First-principles data

Calculations on ZnTiO$_3$ (R$\bar{3}$) (temperature: 300) with Boltzmann equation in PET-MAD, on a structure that the potential relaxed and DFT didn't yield a mean lattice thermal conductivity κ$_L$ at 300 K (BTE, machine learning potential) of 5.80 W/(m·K), a lattice contribution to the thermal conductivity at 300 K, maximum over all directions (Boltzmann transport, machine-learnt potential) of 5.99 W/(m·K), a smallest eigenvalue of κ$_{lat}$ (ML potential, phonon BTE, T = 300 K) of 5.42 W/(m·K), a MLIP-based Boltzmann-transport lattice thermal conductivity anisotropy (highest/lowest direction) at 300 K of 1.10, a κ$_L$,avg (300 K, isotopically pure, BTE, MLIP) of 5.86 W/(m·K) and a mean ratio of phonon linewidth to phonon frequency at 300 K from the Boltzmann equation with MLIP force constants of 3.35 %.
Calculations on KGaGeAs$_2$ (R3m) (temperature: 300) with Boltzmann equation in r2SCAN+rVV10 yield a BTE-calculated mean phonon thermal conductivity κ$_{ph}$ at 300 K using the r²SCAN functional of 6.38 W/(m·K), a κ$_{lat}$ along the lowest-conductivity axis (T = 300 K, r2SCAN+rVV10) of 3.64 W/(m·K), a ratio of the largest to the smallest principal lattice thermal conductivity at 300 K in r2SCAN with van der Waals interactions of 2.1, a mean relative phonon linewidth at 300 K (dispersion-corrected r2SCAN) of 1.1 % and a fractional contribution of intermode tunnelling to κ$_{ph}$ at T = 300 K from the phonon Boltzmann equation in r2SCAN of 1.55 %.
Calculations on PdSiS3 (C2/m) with r2SCAN+rVV10 yield a B$_0$ of 28 GPa.
With DFT (r2SCAN), we obtain for the (101) Li$_2$PtO$_3$ surface (Fddd) a surface energy γ of 1.61 J m⁻².
Calculations on Sr$_4$Sb$_2$Se (I$\bar{4}$2d) with hybrid DFT (HSE06) yield a calculated minimum direct band gap of 1.74 eV.
With r2SCAN+rVV10, we obtain for Sc$_2$Ti$_5$Ge$_2$N$_{10}$ (P2/m) a crystal density of 5.16 g/cm3, a signed distance to the hull of all other phases (positive above) of 30 meV/atom, an E$_{coh}$ per atom of 6.27 eV atom⁻¹ and a N(E$_F$) of 0.25 per eV per atom.
Calculations on the (10$\bar{1}$3) SnTe$_2$ surface (P$\bar{3}$m1) with r2SCAN+rVV10 yield a vacuum work function of 5.23 eV.
With rev-vdW-DF2, we obtain for Si(CN$_2$)$_2$ (P$\bar{4}$n2) a volume of 16.6 Å3/atom.
With DFT (r2SCAN), we obtain for CsCl-type PdIn a second-largest principal plasma energy ħω_p as a fraction of the largest of 1, a solar absorptivity of a planar surface of 30 %, a daylight transmittance at a film thickness of 10 nm of 45 %, a localised surface plasmon Q factor (−ε$_1$/ε$_2$) for 633 nm light of 0.59, a reflectivity R(λ = 633 nm) of 48 % and an absolute reflectance anisotropy between polarizations at 633 nm of 0 points.
With DFT (r2SCAN), we obtain for ScTa$_2$C$_3$ (Immm) a crystal density of 10.77 g/cm3, a signed distance to the hull of all other phases (positive above) of -10 meV/atom, an E$_{coh}$ per atom of 7.96 eV atom⁻¹ and a N(E$_F$) of 0.23 per eV per atom.
With DFT (r2SCAN), we obtain for the (10$\bar{3}$) Li$_8$Al$_{16}$Nb$_5$V$_3$N$_{32}$ surface (P1) (remark: may be polar) a surface energy γ of 1.87 J m⁻².
Calculations on CrRhMoO6 (P42nm) with r2SCAN+U yield a crystal density of 6.08 g/cm3 and a signed distance to the hull of all other phases (positive above) of 23 meV/atom.